Relaxed structures from a DFT study of C on Ga's site at the As core of the perfect 60° dislocation in GaAs (F-43m)

They can include metastable forms and reference structures, such as a clean host or a free molecule. Learned potentials proposed many of the starting structures, and made any amorphous part.

The defect in the dipole's cell (As288CGa287, charge +1), relaxed in r2SCAN:
576
Lattice="18.9511 -19.7375 -0.8986 22.6495 19.7375 0.508 0 0 16.0337" pbc="T T T"
As 24.82 -0.434 -0.222
As 16.007 -3.748 0.041
As 23.003 -3.708 0.018
Ga 18.271 -2.877 -0.029
Ga 25.313 -2.871 0.02
Ga 23.175 -6.172 0.145
As 20.645 -16.854 0.209
Ga 23.022 -16.02 0.208
As 23.187 -13.554 0.239
As 25.604 -10.274 0.236
Ga 20.924 -9.449 0.225
As 20.866 -6.988 0.165
As 27.956 -6.921 0.211
Ga 16.249 -6.185 0.208
As 30.336 -3.437 0.193
Ga 16.123 -16.032 0.268
As 16.274 -13.576 0.329
Ga 25.551 -12.764 0.257
Ga 18.577 -12.736 0.266
As 18.619 -10.28 0.268
Ga 27.952 -9.44 0.277
As 13.977 -7.002 0.342
Ga 30.301 -5.994 0.276
Ga 11.623 -2.999 0.315
Ga 14.049 -9.445 0.36
As 11.163 -0.628 0.399
As 11.785 -10.296 0.506
Ga 32.883 -2.741 0.495
Ga 9.473 -6.373 0.611
As 7.165 -7.051 0.715
As 9.477 -3.989 0.718
As 40.44 -0.43 0.659
As 33.508 -0.32 0.736
Ga 35.92 0.442 0.692
Ga 5.234 -2.852 0.837
As 36.464 2.866 0.836
Ga 1.212 0.447 1.04
Ga 32.137 3.968 1.005
Ga 34.446 7.035 0.956
As 5.729 -0.431 1.065
Ga 8.14 0.343 1.067
As 8.825 2.752 1.144
As 29.902 3.108 1.144
As 32.131 6.358 1.055
Ga 27.562 7.074 1.238
Ga 29.815 10.277 1.159
Ga 11.36 3.464 1.287
As 11.316 6.009 1.263
Ga 13.654 6.929 1.337
As 13.66 9.448 1.282
As 27.524 9.495 1.252
Ga 22.983 10.287 1.347
Ga 25.351 13.596 1.328
Ga 25.444 3.742 1.414
As 18.411 6.16 1.414
As 25.313 6.188 1.352
Ga 20.717 6.988 1.406
As 20.678 9.449 1.376
Ga 16.007 10.274 1.353
As 23.045 12.745 1.373
As 16.07 12.762 1.356
Ga 18.433 13.559 1.396
As 25.554 16.047 1.395
As 16.259 2.848 1.48
As 23.209 2.86 1.509
Ga 18.563 3.696 1.501
As 18.634 16.023 1.456
Ga 21.011 16.869 1.461
As 14.46 -0.522 1.58
Ga 16.688 0.406 1.691
Ga 23.618 0.42 1.739
As 21.359 -0.437 1.761
As 28.271 -0.359 1.779
As 19.469 -3.71 2.007
Ga 21.76 -2.882 1.98
As 26.595 -3.658 2.07
Ga 14.921 -2.917 2.072
Ga 28.945 -2.774 2.126
Ga 30.269 0.9 2.068
Ga 19.536 -16.018 2.222
Ga 22.037 -12.73 2.244
As 22.087 -10.264 2.232
Ga 24.42 -9.453 2.23
As 17.398 -7 2.218
As 24.382 -6.977 2.166
Ga 19.68 -6.162 2.154
Ga 26.712 -6.139 2.192
As 17.201 -16.876 2.26
As 19.707 -13.559 2.264
Ga 15.172 -12.707 2.337
As 29.119 -10.317 2.301
Ga 17.471 -9.448 2.27
As 31.479 -6.887 2.312
As 12.736 -3.836 2.333
As 15.18 -10.262 2.358
Ga 12.862 -6.248 2.395
Ga 10.635 -9.526 2.529
Ga 33.859 -6.123 2.456
As 34.024 -3.638 2.506
As 10.615 -7.126 2.583
Ga 36.465 -2.863 2.569
Ga 6.079 -6.206 2.745
As 36.982 -0.432 2.684
Ga 39.364 0.425 2.675
As 6.175 -3.774 2.839
Ga 8.472 -3.083 2.773
Ga 32.575 0.728 2.782
Ga 35.464 3.786 2.859
As 35.54 6.21 2.939
As 2.285 -0.411 3.039
As 33.173 3.085 2.977
As 9.057 -0.72 3.092
Ga 4.659 0.44 3.07
As 5.207 2.866 3.106
Ga 7.651 3.624 3.143
Ga 30.994 7.111 3.083
As 30.963 9.514 3.14
Ga 28.759 3.9 3.166
As 7.759 6.114 3.168
As 28.716 6.308 3.225
Ga 10.138 6.894 3.246
As 12.671 2.718 3.329
As 24.116 9.458 3.345
Ga 12.489 10.32 3.265
Ga 26.396 10.306 3.273
As 26.432 12.743 3.32
As 26.594 2.911 3.425
Ga 14.992 3.647 3.439
As 14.881 6.13 3.365
As 21.884 6.162 3.415
Ga 17.211 6.972 3.405
Ga 24.162 7.008 3.361
As 17.185 9.448 3.365
Ga 19.516 10.267 3.381
As 19.583 12.733 3.396
Ga 21.914 13.569 3.387
As 22.125 16.027 3.448
Ga 24.466 16.892 3.419
Ga 13.149 0.255 3.453
As 19.766 2.862 3.531
Ga 22.041 3.706 3.498
As 17.898 -0.438 3.737
Ga 20.159 0.416 3.725
Ga 27.039 0.494 3.73
As 24.817 -0.434 3.787
As 22.983 -3.706 4.021
Ga 18.317 -2.875 4.012
Ga 25.3 -2.873 4.025
As 16.076 -3.745 4.103
As 20.647 -16.858 4.217
Ga 23.025 -16.026 4.215
As 23.188 -13.559 4.246
As 25.605 -10.278 4.245
Ga 20.916 -9.444 4.23
As 20.855 -6.983 4.17
As 27.957 -6.924 4.22
Ga 16.256 -6.184 4.23
Ga 23.167 -6.169 4.151
As 30.337 -3.438 4.2
Ga 16.12 -16.02 4.273
As 16.266 -13.559 4.33
Ga 25.553 -12.77 4.268
Ga 18.573 -12.73 4.272
As 18.61 -10.272 4.273
Ga 27.953 -9.444 4.288
Ga 30.3 -5.995 4.286
Ga 14.058 -9.461 4.39
As 13.996 -7.034 4.393
Ga 11.646 -3.01 4.415
As 11.14 -0.639 4.399
As 11.783 -10.29 4.509
Ga 32.883 -2.74 4.503
Ga 9.473 -6.381 4.613
As 7.162 -7.054 4.723
As 9.483 -3.998 4.722
As 40.442 -0.433 4.669
As 33.508 -0.318 4.743
Ga 35.921 0.443 4.699
As 36.464 2.868 4.842
Ga 5.178 -2.855 4.871
Ga 32.138 3.966 5.013
Ga 34.442 7.04 4.963
As 5.716 -0.44 5.079
Ga 8.133 0.336 5.075
Ga 1.213 0.442 5.054
As 32.13 6.356 5.064
As 8.823 2.744 5.153
As 29.902 3.107 5.151
Ga 27.56 7.071 5.247
Ga 29.811 10.275 5.165
Ga 11.356 3.457 5.292
As 11.316 6.003 5.271
Ga 13.653 6.925 5.346
As 13.66 9.446 5.291
As 27.521 9.492 5.261
Ga 25.338 13.589 5.342
Ga 25.442 3.74 5.424
As 18.406 6.154 5.423
As 25.311 6.185 5.362
Ga 20.712 6.983 5.415
As 20.672 9.445 5.386
Ga 16.007 10.272 5.362
Ga 22.976 10.282 5.358
As 23.034 12.739 5.385
As 16.072 12.761 5.364
Ga 18.435 13.558 5.405
As 25.516 16.041 5.419
As 16.251 2.839 5.486
As 23.206 2.858 5.519
Ga 18.555 3.69 5.51
As 18.643 16.022 5.464
Ga 21.024 16.865 5.469
As 14.447 -0.541 5.572
Ga 16.674 0.395 5.692
Ga 23.614 0.419 5.749
As 21.355 -0.44 5.77
As 28.272 -0.36 5.786
Ga 21.768 -2.882 6.005
As 19.481 -3.711 6.051
As 26.594 -3.659 6.071
Ga 14.915 -2.926 6.102
Ga 28.944 -2.774 6.13
Ga 30.27 0.899 6.075
Ga 19.535 -16.017 6.226
Ga 22.035 -12.729 6.247
As 22.086 -10.264 6.235
Ga 24.418 -9.452 6.235
As 17.403 -7.001 6.239
As 24.381 -6.976 6.169
Ga 19.684 -6.164 6.17
Ga 26.711 -6.138 6.197
As 17.2 -16.875 6.26
As 19.705 -13.558 6.266
As 29.119 -10.328 6.313
Ga 17.472 -9.449 6.285
As 31.478 -6.891 6.321
Ga 15.173 -12.71 6.354
As 15.183 -10.268 6.387
Ga 12.859 -6.243 6.424
Ga 10.636 -9.532 6.535
Ga 33.858 -6.125 6.464
As 12.727 -3.829 6.456
As 34.024 -3.64 6.513
As 10.615 -7.133 6.588
Ga 36.465 -2.864 6.574
Ga 6.076 -6.21 6.75
As 36.979 -0.432 6.691
Ga 39.361 0.426 6.68
As 6.169 -3.778 6.849
Ga 8.468 -3.1 6.758
Ga 32.575 0.728 6.791
Ga 35.464 3.785 6.866
As 35.54 6.208 6.943
As 33.172 3.085 6.986
As 9.058 -0.739 7.096
As 2.287 -0.413 7.056
Ga 4.665 0.435 7.087
As 5.203 2.862 7.118
Ga 30.995 7.109 7.091
As 30.963 9.511 7.145
Ga 7.648 3.607 7.154
Ga 28.76 3.899 7.174
As 7.759 6.101 7.18
As 28.717 6.307 7.232
As 12.664 2.705 7.338
Ga 10.139 6.876 7.26
Ga 12.488 10.313 7.276
Ga 26.393 10.302 7.282
As 26.43 12.739 7.329
Ga 13.145 0.242 7.443
As 26.596 2.911 7.433
Ga 14.985 3.636 7.447
As 14.877 6.12 7.375
As 21.879 6.157 7.425
Ga 17.206 6.965 7.413
Ga 24.158 7.004 7.37
As 17.182 9.442 7.375
As 24.113 9.454 7.354
Ga 19.512 10.263 7.391
As 19.581 12.729 7.407
Ga 21.911 13.566 7.401
As 19.757 2.854 7.541
Ga 22.033 3.701 7.508
As 22.121 16.024 7.469
Ga 24.461 16.89 7.45
As 17.884 -0.447 7.745
Ga 20.149 0.408 7.734
Ga 27.042 0.495 7.738
As 24.82 -0.435 7.794
As 23.007 -3.709 8.03
Ga 18.285 -2.881 8.043
Ga 25.315 -2.872 8.033
As 20.643 -16.854 8.224
Ga 23.019 -16.019 8.221
As 25.603 -10.275 8.249
Ga 20.923 -9.45 8.238
As 20.867 -6.989 8.178
As 27.956 -6.923 8.226
Ga 16.255 -6.183 8.248
Ga 23.175 -6.172 8.159
As 16.026 -3.746 8.16
As 30.336 -3.438 8.207
Ga 16.122 -16.032 8.279
As 16.273 -13.576 8.336
As 23.185 -13.554 8.252
Ga 25.549 -12.766 8.271
Ga 18.577 -12.737 8.279
As 18.618 -10.281 8.279
Ga 27.952 -9.443 8.293
Ga 30.3 -5.995 8.292
Ga 14.053 -9.451 8.414
As 13.987 -7.013 8.429
As 11.134 -0.616 8.413
As 11.786 -10.302 8.512
Ga 11.606 -2.991 8.519
Ga 32.882 -2.741 8.51
Ga 9.474 -6.394 8.614
As 7.162 -7.06 8.727
As 9.457 -4.011 8.721
As 40.435 -0.431 8.677
Ga 35.919 0.442 8.707
As 33.508 -0.32 8.751
As 36.463 2.866 8.85
Ga 5.216 -2.861 8.9
Ga 32.138 3.966 9.023
Ga 34.446 7.03 8.969
As 5.73 -0.445 9.098
Ga 8.163 0.29 9.1
Ga 1.206 0.447 9.062
As 32.131 6.356 9.073
As 8.813 2.714 9.17
As 29.902 3.107 9.161
Ga 29.813 10.269 9.171
Ga 11.336 3.404 9.311
As 11.313 5.971 9.287
Ga 27.561 7.07 9.254
As 13.656 9.432 9.301
As 27.522 9.491 9.269
Ga 25.444 3.741 9.431
As 18.399 6.144 9.431
As 25.312 6.186 9.37
Ga 13.644 6.907 9.357
Ga 20.708 6.978 9.425
As 20.671 9.44 9.395
Ga 16.001 10.264 9.371
Ga 22.977 10.28 9.368
As 23.038 12.738 9.396
As 16.067 12.755 9.373
Ga 18.43 13.554 9.414
Ga 25.344 13.589 9.353
As 25.541 16.04 9.441
As 16.237 2.818 9.497
As 23.208 2.859 9.525
Ga 18.544 3.679 9.522
As 18.633 16.02 9.474
Ga 21.009 16.867 9.479
As 14.417 -0.546 9.598
Ga 16.662 0.374 9.705
As 21.361 -0.441 9.774
As 28.272 -0.36 9.795
Ga 23.619 0.42 9.755
As 19.513 -3.718 10.041
Ga 21.79 -2.881 10.004
As 26.599 -3.658 10.083
Ga 28.947 -2.774 10.141
Ga 30.27 0.9 10.084
Ga 19.534 -16.017 10.237
As 22.089 -10.265 10.245
Ga 24.42 -9.453 10.244
As 17.418 -7.014 10.24
As 24.385 -6.976 10.18
Ga 19.697 -6.172 10.177
Ga 26.714 -6.138 10.206
Ga 14.845 -2.913 10.178
As 17.2 -16.877 10.272
As 19.706 -13.559 10.277
Ga 22.035 -12.73 10.257
As 29.117 -10.324 10.317
Ga 17.483 -9.461 10.291
As 31.477 -6.891 10.328
Ga 15.179 -12.732 10.355
As 15.198 -10.296 10.381
Ga 10.639 -9.568 10.539
Ga 12.84 -6.261 10.476
Ga 33.856 -6.125 10.472
As 34.02 -3.639 10.522
As 10.616 -7.172 10.579
Ga 36.46 -2.864 10.584
As 12.588 -3.822 10.656
As 36.977 -0.432 10.7
Ga 39.358 0.425 10.691
Ga 6.086 -6.218 10.758
Ga 8.511 -3.12 10.781
Ga 32.574 0.726 10.799
As 6.21 -3.791 10.888
Ga 35.464 3.783 10.875
As 33.172 3.082 10.994
As 35.54 6.205 10.954
As 9.142 -0.794 11.139
As 2.282 -0.409 11.06
Ga 4.656 0.447 11.086
As 5.199 2.872 11.122
Ga 30.992 7.105 11.102
Ga 7.643 3.621 11.156
Ga 28.759 3.899 11.183
As 7.756 6.111 11.182
As 28.715 6.307 11.241
As 30.961 9.507 11.154
Ga 10.136 6.883 11.257
Ga 12.487 10.315 11.281
Ga 26.401 10.305 11.292
As 26.438 12.741 11.341
As 12.607 2.592 11.378
As 26.595 2.911 11.441
As 14.856 6.074 11.383
As 21.884 6.16 11.432
Ga 17.189 6.941 11.421
Ga 24.163 7.008 11.378
As 17.173 9.425 11.383
As 24.119 9.457 11.364
Ga 19.505 10.254 11.399
As 19.576 12.723 11.415
Ga 21.907 13.564 11.408
Ga 13.136 0.115 11.54
As 19.766 2.858 11.546
Ga 14.95 3.57 11.464
Ga 22.041 3.705 11.514
As 22.113 16.025 11.473
Ga 24.451 16.893 11.451
As 17.901 -0.445 11.748
Ga 20.163 0.413 11.737
Ga 27.042 0.495 11.746
As 24.82 -0.434 11.802
As 23.006 -3.708 12.042
Ga 18.344 -2.875 12.022
Ga 25.315 -2.872 12.044
As 16.109 -3.762 12.108
As 20.643 -16.853 12.233
Ga 23.02 -16.018 12.231
Ga 20.926 -9.451 12.249
As 20.87 -6.99 12.189
As 27.956 -6.922 12.235
Ga 16.271 -6.204 12.246
Ga 23.178 -6.171 12.169
As 30.336 -3.438 12.217
Ga 16.122 -16.032 12.291
As 16.273 -13.576 12.349
As 23.185 -13.553 12.262
Ga 25.55 -12.765 12.281
Ga 18.577 -12.738 12.29
As 18.621 -10.282 12.291
As 25.604 -10.275 12.259
Ga 27.952 -9.442 12.301
Ga 30.3 -5.994 12.301
Ga 14.072 -9.509 12.406
As 14.023 -7.088 12.407
C 11.606 -3.195 12.39
As 11.786 -10.305 12.528
Ga 32.881 -2.741 12.519
As 11.245 -1.178 12.457
Ga 9.556 -6.39 12.617
As 7.216 -7.002 12.736
As 9.741 -3.964 12.672
As 40.436 -0.431 12.686
Ga 35.918 0.442 12.716
As 33.506 -0.32 12.76
Ga 5.195 -2.843 12.891
As 36.463 2.866 12.86
Ga 32.138 3.962 13.031
Ga 34.444 7.027 12.981
As 5.746 -0.424 13.081
Ga 8.176 0.324 13.082
Ga 1.206 0.448 13.07
As 32.13 6.351 13.081
As 8.811 2.744 13.168
As 29.902 3.105 13.169
Ga 29.844 10.31 13.182
Ga 11.341 3.453 13.321
As 11.311 5.997 13.287
Ga 27.573 7.089 13.263
As 13.657 9.437 13.305
As 27.548 9.517 13.277
Ga 25.449 3.749 13.439
As 18.406 6.153 13.439
As 25.323 6.198 13.378
Ga 13.65 6.915 13.36
Ga 20.714 6.985 13.431
As 20.674 9.446 13.402
Ga 16.003 10.267 13.376
Ga 22.979 10.285 13.374
As 23.04 12.743 13.402
As 16.068 12.757 13.38
Ga 18.43 13.556 13.421
Ga 25.345 13.595 13.359
As 25.53 16.049 13.438
As 16.255 2.835 13.506
As 23.213 2.865 13.534
Ga 18.56 3.691 13.524
As 18.633 16.021 13.481
Ga 21.009 16.868 13.487
As 14.474 -0.512 13.621
Ga 16.71 0.401 13.714
As 21.363 -0.437 13.784
As 28.272 -0.36 13.803
Ga 23.621 0.424 13.763
Ga 14.87 -2.91 14.02
Ga 21.786 -2.878 14.018
As 12.605 -3.781 14.115
As 19.505 -3.714 14.052
As 26.598 -3.658 14.094
Ga 30.269 0.898 14.095
Ga 19.535 -16.017 14.247
As 24.385 -6.976 14.19
Ga 19.696 -6.169 14.184
Ga 26.714 -6.138 14.216
Ga 28.947 -2.774 14.15
As 17.2 -16.877 14.283
As 19.707 -13.559 14.288
Ga 22.036 -12.73 14.268
As 22.089 -10.265 14.257
As 29.117 -10.32 14.325
Ga 17.482 -9.46 14.3
Ga 24.421 -9.453 14.254
As 17.418 -7.012 14.253
As 31.478 -6.889 14.336
Ga 15.18 -12.731 14.372
As 15.198 -10.295 14.401
Ga 12.829 -6.243 14.357
Ga 33.858 -6.124 14.48
As 34.021 -3.639 14.53
Ga 10.64 -9.551 14.557
As 10.612 -7.151 14.621
Ga 36.461 -2.863 14.592
As 36.978 -0.432 14.709
Ga 39.359 0.425 14.7
Ga 6.103 -6.193 14.764
As 6.259 -3.762 14.826
Ga 8.581 -3.064 14.752
Ga 32.574 0.726 14.809
Ga 35.464 3.782 14.885
As 33.172 3.083 15.004
As 35.541 6.205 14.966
As 9.095 -0.693 15.117
As 2.292 -0.408 15.062
Ga 4.673 0.446 15.09
As 5.202 2.874 15.132
Ga 30.994 7.109 15.107
Ga 7.645 3.623 15.171
Ga 28.76 3.901 15.19
As 7.757 6.113 15.192
As 30.964 9.513 15.166
As 28.717 6.309 15.25
Ga 10.135 6.889 15.27
Ga 12.488 10.316 15.288
Ga 26.407 10.315 15.296
As 26.452 12.754 15.341
As 12.676 2.722 15.36
As 26.596 2.912 15.45
As 14.883 6.129 15.39
As 21.886 6.164 15.439
Ga 17.211 6.972 15.43
Ga 24.166 7.012 15.385
As 17.184 9.448 15.39
As 24.124 9.464 15.369
Ga 19.515 10.267 15.406
As 19.581 12.733 15.422
Ga 21.911 13.57 15.416
Ga 13.18 0.266 15.511
Ga 14.998 3.648 15.467
Ga 22.041 3.707 15.522
As 22.116 16.028 15.48
Ga 24.453 16.896 15.457
As 19.766 2.86 15.555
Ga 20.164 0.414 15.75
As 17.9 -0.435 15.764
Ga 27.042 0.496 15.755
